## C<sub>6</sub>H<sub>2</sub>PO<sub>2</sub>F<sub>5</sub> (P2<sub>1</sub>)
r2SCAN+rVV10 results
density of states effective mass for electrons: 9.4 m_0
300 K effective density of conduction-band states N<sub>C</sub>: 7.2e+20 cm⁻³
energy difference between the first and second conduction bands: 0.00 eV
effective mass of holes: 5.5 m_0
valence-band density-of-states effective mass: 6.4 m_0
effective density of states in the valence band at 300 K: 4.1e+20 cm⁻³

## boron(III) bromide (P6<sub>3</sub>/m)
r2SCAN+rVV10 results
density of states effective mass for electrons: 3.1 m_0
300 K effective density of conduction-band states N<sub>C</sub>: 1.4e+20 cm⁻³
energy difference between the first and second conduction bands: 0.07 eV
effective mass of holes: 2.8 m_0
valence-band density-of-states effective mass: 11 m_0
effective density of states in the valence band at 300 K: 9e+20 cm⁻³

## francium neptunium selenide (FrNpSe<sub>2</sub>) (P6<sub>3</sub>/mmc)
r2SCAN+rVV10 results
density of states effective mass for electrons: 1.3 m_0
300 K effective density of conduction-band states N<sub>C</sub>: 3.7e+19 cm⁻³
separation between the lowest conduction band and the next one of the same spin: 0.35 eV
effective mass of holes: 1.6 m_0
valence-band density-of-states effective mass: 1.8 m_0
effective density of states in the valence band at 300 K: 6.2e+19 cm⁻³

## La<sub>3</sub>O<sub>12</sub>Sb<sub>5</sub> (I-43m)
r²SCAN results
density of states effective mass for electrons: 11 m_0
300 K effective density of conduction-band states N<sub>C</sub>: 9.4e+20 cm⁻³
energy difference between the first and second conduction bands: 0.00 eV
effective mass of holes: 5.5 m_0
valence-band density-of-states effective mass: 10 m_0
effective density of states in the valence band at 300 K: 8.5e+20 cm⁻³

## zinc manganese fluoride (ZnMn<sub>4</sub>F<sub>10</sub>) (R-3m)
r2SCAN+U results
density of states effective mass for electrons: 0.56 m_0
300 K effective density of conduction-band states N<sub>C</sub>: 1.1e+19 cm⁻³
separation between the lowest conduction band and the next one of the same spin: 0.76 eV
effective mass of holes: 9.6 m_0
valence-band density-of-states effective mass: 14 m_0
effective density of states in the valence band at 300 K: 1.3e+21 cm⁻³

## Cl<sub>2</sub>IMnRb (P2<sub>1</sub>/m)
r2SCAN+U+rVV10 results
density of states effective mass for electrons: 7.2 m_0
300 K effective density of conduction-band states N<sub>C</sub>: 4.8e+20 cm⁻³
separation between the lowest conduction band and the next one of the same spin: 0.00 eV
effective mass of holes: 7.3 m_0
valence-band density-of-states effective mass: 5.8 m_0
effective density of states in the valence band at 300 K: 3.5e+20 cm⁻³

## (NH<sub>4</sub>)<sub>2</sub>CdNi(SCN)<sub>6</sub> (P2<sub>1</sub>/c)
r2SCAN+rVV10 results
density of states effective mass for electrons: 16 m_0
300 K effective density of conduction-band states N<sub>C</sub>: 1.7e+21 cm⁻³
separation between the lowest conduction band and the next one of the same spin: 0.00 eV
E<sub>CBM</sub>(opposite spin) − E<sub>CBM</sub>: 0.37 eV
effective mass of holes: 2.9 m_0
valence-band density-of-states effective mass: 1.9 m_0

## Cl<sub>4</sub>F<sub>2</sub>K<sub>2</sub>Mn (C2/m)
r2SCAN+U results
density of states effective mass for electrons: 8.2 m_0
300 K effective density of conduction-band states N<sub>C</sub>: 5.9e+20 cm⁻³
separation between the lowest conduction band and the next one of the same spin: 0.74 eV
effective mass of holes: 1.6 m_0
valence-band density-of-states effective mass: 2.6 m_0
effective density of states in the valence band at 300 K: 1.1e+20 cm⁻³